InP(110)-supported Mo_3 cluster (bare support), most stable isomer identified, with any surface reaction by r²SCAN+rVV10 (remark: an atom lies within the surface; the lowest form lies wholly beneath the top layer; it reacts with the surface, and a lower structure may well be missing) → μ_spin(cluster), Hirshfeld 2.4 μB, adhesion energy relative to the free cluster frozen in its supported geometry (positive = bound) 11.71 eV